Simulation summary

* TiTe (Pnma), (010) surface, 11.0 Å film: LDA workfunction 4.11 eV
* CaIrGaAl (R3m), (11-20) surface, 17.1 Å film: HSE06 workfunction 4.10 eV